First-principles data

At the PET-OMAD-S (machine-learned potential) level, RbLaSeTe (R3m) shows an elastic stiffness c44 of 16.15 GPa, a VRH Poisson's ratio of 0.327, a longitudinal sound speed in the polycrystalline material of 2.942 km s⁻¹, a transverse wave speed cT in a polycrystalline solid of 1.493 km s⁻¹ and an elastic Debye temperature θD of 150.5 K.

At the PET-OMat-S (machine-learned potential) level, IrMo7 (I4/mmm, No. 139) shows an elastic stiffness c44 of 99.74 GPa, a VRH Poisson's ratio of 0.333, a longitudinal sound speed in the polycrystalline material of 5.754 km s⁻¹, a transverse wave speed cT in a polycrystalline solid of 2.881 km s⁻¹ and an elastic Debye temperature θD of 384.6 K.

According to PBEsol, NaGeSb (P3m1, No. 156) has an elastic stiffness c44 of 12.44 GPa, a VRH Poisson's ratio of 0.251, a longitudinal sound speed in the polycrystalline material of 3.502 km s⁻¹, a transverse wave speed cT in a polycrystalline solid of 2.020 km s⁻¹ and an elastic Debye temperature θD of 221.8 K.

According to PET-OMat-S (machine-learned potential), PdCo2Fe (P4mm, No. 99) has an elastic stiffness c44 of 95.07 GPa, a VRH Poisson's ratio of 0.317, a longitudinal sound speed in the polycrystalline material of 5.235 km s⁻¹, a transverse wave speed cT in a polycrystalline solid of 2.710 km s⁻¹ and an elastic Debye temperature θD of 391.0 K.

According to PET-OMAD-S (machine-learned potential), VPd2Zn (P4/mmm) has an elastic stiffness c44 of 103.6 GPa, a VRH Poisson's ratio of 0.317, a longitudinal sound speed in the polycrystalline material of 5.285 km s⁻¹, a transverse wave speed cT in a polycrystalline solid of 2.738 km s⁻¹ and an elastic Debye temperature θD of 381.4 K.

At the LDA level, ZnCu2Zr (Fm-3m, No. 225) shows an elastic stiffness c44 of 68.27 GPa, a VRH Poisson's ratio of 0.355, a longitudinal sound speed in the polycrystalline material of 5.085 km s⁻¹, a transverse wave speed cT in a polycrystalline solid of 2.412 km s⁻¹ and an elastic Debye temperature θD of 336.5 K.

At the PBEsol level, Zn2Cu2SrBa (P-3m1, No. 164) shows an elastic stiffness c44 of 13.77 GPa, a Drude ħω_p (rms average over x, y and z) of 4.674 eV, a basal-plane Drude plasma energy ħω_p of 5.249 eV, a c-axis Drude plasma frequency of 3.230 eV, a product of resistivity and electron mean free path, averaged over directions of 15.93 10⁻¹⁶ Ω m² and a bulk resistivity × MFP, basal plane of 13.52 10⁻¹⁶ Ω m².

At the PET-OMat-S+D3(BJ) (machine-learned potential) level, TaTi2ScO8 (I-4m2, No. 119) shows an elastic stiffness c44 of 3.58 GPa and a VRH Poisson's ratio of 0.438.

According to PET-OMAD-S (machine-learned potential), Zn3Mg2S2Se3 (R3m, No. 160) has an elastic stiffness c44 of 17.26 GPa, a VRH Poisson's ratio of 0.334, a longitudinal sound speed in the polycrystalline material of 4.673 km s⁻¹, a transverse wave speed cT in a polycrystalline solid of 2.334 km s⁻¹ and an elastic Debye temperature θD of 276.4 K.

According to HSE06, Cd2CaSr (Fm-3m, No. 225) has an elastic stiffness c44 of 23.77 GPa, a VRH Poisson's ratio of 0.237, a longitudinal sound speed in the polycrystalline material of 3.297 km s⁻¹, a transverse wave speed cT in a polycrystalline solid of 1.936 km s⁻¹ and an elastic Debye temperature θD of 202.5 K.

According to PET-OMAD-S (machine-learned potential), Y2ScAg3 (P4/mmm) has an elastic stiffness c44 of 38.04 GPa, a VRH Poisson's ratio of 0.328, a longitudinal sound speed in the polycrystalline material of 3.990 km s⁻¹, a transverse wave speed cT in a polycrystalline solid of 2.017 km s⁻¹ and an elastic Debye temperature θD of 241.3 K.

According to PBEsol, TaRb3SeTe3 (R3m, No. 160) has an elastic stiffness c44 of 5.30 GPa.

According to PET-OMat-S (machine-learned potential), Na6S2Se (I4/mmm) has an elastic stiffness c44 of 14.05 GPa, a VRH Poisson's ratio of 0.248, a longitudinal sound speed in the polycrystalline material of 4.546 km s⁻¹, a transverse wave speed cT in a polycrystalline solid of 2.632 km s⁻¹ and an elastic Debye temperature θD of 298.9 K.

At the rev-vdW-DF2 level, B2 ScZn (Pm-3m) shows an elastic stiffness c44 of 66.77 GPa, a VRH Poisson's ratio of 0.261, a longitudinal sound speed in the polycrystalline material of 5.231 km s⁻¹, a transverse wave speed cT in a polycrystalline solid of 2.975 km s⁻¹ and an elastic Debye temperature θD of 372.2 K.

According to PET-OMat-S (machine-learned potential), RhMo2Ti3 (P4/mmm, No. 123) has an elastic stiffness c44 of 23.98 GPa, a VRH Poisson's ratio of 0.407, a longitudinal sound speed in the polycrystalline material of 5.300 km s⁻¹, a transverse wave speed cT in a polycrystalline solid of 2.100 km s⁻¹ and an elastic Debye temperature θD of 284.2 K.

At the SevenNet-l3i5 (machine-learned potential) level, BiMgSrH (P4/nmm, No. 129) shows an elastic stiffness c44 of 8.03 GPa, a VRH Poisson's ratio of 0.330, a longitudinal sound speed in the polycrystalline material of 2.774 km s⁻¹, a transverse wave speed cT in a polycrystalline solid of 1.397 km s⁻¹ and an elastic Debye temperature θD of 159.3 K.